DFT results

## GeC (Cm), Sb substituting for Ge (site 5 of 5), 1 in 15
r2SCAN+rVV10 results
remark: doubtful: it includes the strain energy of another functional's geometry
substitution energy: 3.4 eV

## matlockite-type ClLaO, fluorine substituting for chlorine (F_Cl), 1/8 substitution
SevenNet-0+D3(BJ) (machine-learned potential) results
substitution energy: -1.1 eV

## spinel CdAl2O4 (Fd-3m), Zn substituting for Cd, 1 in 8
PBE results
substitution energy: -1.2 eV

## PtS2Se2Sn (Pm, No. 6), phosphorus substituting for selenium (P_Se) (next to 1 Pt and 2 Sn), 1/8 substitution
PET-OMat-S+D3(BJ) (machine-learned potential) results
substitution energy: 1.1 eV

## In4SSe2Te (P3m1, No. 156), arsenic substituting for selenium (As_Se) (site 2 of 2), 1/8 substitution
PBE+D3(BJ) results
substitution energy: 1.5 eV

## O3PbSn2 (P4/nmm, No. 129), bismuth substituting for tin (Bi_Sn) (site 2 of 2), 1/8 substitution
SevenNet-l3i5 (machine-learned potential) results
remark: doubtful: it includes the strain energy of another functional's geometry
substitution energy: 0.8 eV

## SnGe2Si2 (Cm), Al substituting for Si (site 3 of 4), 1 in 12
PET-OMat-S (machine-learned potential) results
substitution energy: -0.1 eV

## W2CoAl5 (P4/mmm), Cd substituting for Al (next to 8 Al and 4 W), 1 in 20
LDA results
remark: doubtful: it includes the strain energy of another functional's geometry
substitution energy: 1.3 eV